C₁₆H₁₆CuN₄O₈ (P1̄, #2) was studied in r²SCAN+rVV10, where its number of 2p electrons per nitrogen atom in filled states equals 3.6, its occupied N 2p band center relative to the valence band maximum equals -6.39 eV, its number of 1s electrons per hydrogen atom in filled states equals 0.5, its occupied H 1s band center relative to the valence band maximum equals -7.58 eV, its number of 3d electrons per copper atom in filled states equals 9.2 and its occupied Cu 3d band center relative to the valence band maximum equals -2.82 eV. Within DFT-r2SCAN, Ag₂Al (P2₁/m, #11) is found to have a number of 4d electrons per silver atom in filled states of 9.8, an occupied Ag 4d band center relative to the Fermi level of -5.43 eV, a number of 3p electrons per aluminum atom in filled states of 2.5 and an occupied Al 3p band center relative to the Fermi level of -3.84 eV. Within DFT-r2SCAN, La₃Ta₂P₂N₄ (I4/mmm, #139) is found to have a number of 3p electrons per phosphorus atom in filled states of 3.7, an occupied P 3p band center relative to the Fermi level of -2.76 eV, a number of 2p electrons per nitrogen atom in filled states of 4.1 and an occupied N 2p band center relative to the Fermi level of -3.79 eV. DyMn2Si2 (I4/mmm) was studied in DFT-r2SCAN, where its number of 5d electrons per dysprosium atom in filled states equals 2.3, its occupied Dy 5d band center relative to the Fermi level equals -2.76 eV, its number of 3d electrons per manganese atom in filled states equals 5.9, its occupied Mn 3d band center relative to the Fermi level equals -2.16 eV, its number of 3p electrons per silicon atom in filled states equals 3.1 and its occupied Si 3p band center relative to the Fermi level equals -3.33 eV. CsCuMn2Cl8 (P-3) was studied in r²SCAN+U+rVV10, where its number of 5p electrons per cesium atom in filled states equals 6.0, its occupied Cs 5p band center relative to the valence band maximum equals -6.11 eV, its number of 3d electrons per copper atom in filled states equals 9.2, its occupied Cu 3d band center relative to the valence band maximum equals -3.28 eV, its number of 3d electrons per manganese atom in filled states equals 5.2 and its occupied Mn 3d band center relative to the valence band maximum equals -2.83 eV. Within DFT-r2SCAN, Hf₃Ni₂RhGa₃ (P6̄2m, #189) is found to have a number of 5d electrons per hafnium atom in filled states of 3.0, an occupied Hf 5d band center relative to the Fermi level of -2.62 eV, a number of 3d electrons per nickel atom in filled states of 8.8, an occupied Ni 3d band center relative to the Fermi level of -2.39 eV, a number of 4d electrons per rhodium atom in filled states of 8.3 and an occupied Rh 4d band center relative to the Fermi level of -2.93 eV. Within DFT-r2SCAN, V₂GaAl₂ (C2/c, #15) is found to have a number of 3d electrons per vanadium atom in filled states of 4.0, an occupied V 3d band center relative to the Fermi level of -1.72 eV, a number of 4s electrons per gallium atom in filled states of 1.1, an occupied Ga 4s band center relative to the Fermi level of -7.17 eV, a number of 4p electrons per gallium atom in filled states of 2.4 and an occupied Ga 4p band center relative to the Fermi level of -3.97 eV. TaRhGa₂ (P4/mmm, #123) was studied in DFT-r2SCAN, where its number of 5d electrons per tantalum atom in filled states equals 4.1, its occupied Ta 5d band center relative to the Fermi level equals -2.64 eV, its number of 4d electrons per rhodium atom in filled states equals 8.4, its occupied Rh 4d band center relative to the Fermi level equals -3.04 eV, its number of 4s electrons per gallium atom in filled states equals 1.0 and its occupied Ga 4s band center relative to the Fermi level equals -7.87 eV. NaLi₃(NH₂)₄ (I4̄, #82) was studied in DFT-r2SCAN, where its number of 2p electrons per nitrogen atom in filled states equals 4.6, its occupied N 2p band center relative to the valence band maximum equals -2.51 eV, its number of 1s electrons per hydrogen atom in filled states equals 0.4 and its occupied H 1s band center relative to the valence band maximum equals -5.46 eV. Within DFT-r2SCAN, Pt4Cu3Ge (I4/mmm) is found to have a number of 5d electrons per platinum atom in filled states of 9.1, an occupied Pt 5d band center relative to the Fermi level of -3.48 eV, a number of 3d electrons per copper atom in filled states of 9.7, an occupied Cu 3d band center relative to the Fermi level of -2.48 eV, a number of 4s electrons per germanium atom in filled states of 1.5 and an occupied Ge 4s band center relative to the Fermi level of -9.87 eV. CaPd (Cmcm, #63) was studied in DFT-r2SCAN, where its number of 4d electrons per palladium atom in filled states equals 9.7 and its occupied Pd 4d band center relative to the Fermi level equals -2.50 eV. Bi₂CuTaO₆ (P2₁/c, #14) was studied in DFT-r2SCAN, where its number of 5d electrons per tantalum atom in filled states equals 2.4, its occupied Ta 5d band center relative to the valence band maximum equals -5.48 eV, its number of 2p electrons per oxygen atom in filled states equals 5.0 and its occupied O 2p band center relative to the valence band maximum equals -4.29 eV. Within DFT-r2SCAN, NiPd₂Pt (P4/mmm, #123) is found to have a number of 3d electrons per nickel atom in filled states of 8.7, an occupied Ni 3d band center relative to the Fermi level of -2.17 eV, a number of 4d electrons per palladium atom in filled states of 9.3, an occupied Pd 4d band center relative to the Fermi level of -3.03 eV, a number of 5d electrons per platinum atom in filled states of 9.0 and an occupied Pt 5d band center relative to the Fermi level of -2.89 eV. W3Mo3B4 (Amm2) was studied in DFT-r2SCAN, where its number of 5d electrons per tungsten atom in filled states equals 4.8, its occupied W 5d band center relative to the Fermi level equals -3.85 eV, its number of 4d electrons per molybdenum atom in filled states equals 5.1, its occupied Mo 4d band center relative to the Fermi level equals -3.94 eV, its number of 2p electrons per boron atom in filled states equals 2.5 and its occupied B 2p band center relative to the Fermi level equals -5.01 eV. MgScInTe3 (Cmcm) was studied in r²SCAN+rVV10, where its number of 3d electrons per scandium atom in filled states equals 1.7, its occupied Sc 3d band center relative to the valence band maximum equals -2.26 eV, its number of 5s electrons per indium atom in filled states equals 1.9, its occupied In 5s band center relative to the valence band maximum equals -3.57 eV, its number of 5p electrons per indium atom in filled states equals 1.1 and its number of 5s electrons per tellurium atom in filled states equals 1.8. LaAc₂ThBi₄ (P2/m, #10) was studied in r²SCAN+rVV10, where its number of 6d electrons per thorium atom in filled states equals 2.6, its number of 5f electrons per thorium atom in filled states equals 0.5, its occupied Th 5f band center relative to the Fermi level equals -1.74 eV, its number of 6s electrons per bismuth atom in filled states equals 1.6, its occupied Bi 6s band center relative to the Fermi level equals -10.88 eV and its number of 6p electrons per bismuth atom in filled states equals 3.7.